We ran DFT-r2SCAN on Sc2SrS4 in Pnma and found that its cV(298 K) is 0.520 J/g·K.

When SrBF5 in C2/c is calculated with DFT-r2SCAN (remark: has imaginary modes), the most negative phonon frequency is -20 cm⁻¹, the highest phonon frequency ω_max is 1160 cm⁻¹ and the ωLO,max at Γ is 1160 cm⁻¹.